Simulation summary

When ScInOCl₂ (Cmcm) is calculated with r2SCAN+rVV10, the computed E_gap is 2.80 eV.
We ran anisotropic Eliashberg theory in r2SCAN on LiAl₇ (Fm3̄m) and found that its anisotropic Migdal–Eliashberg critical temperature Tc calculated with r²SCAN is 0.7 K.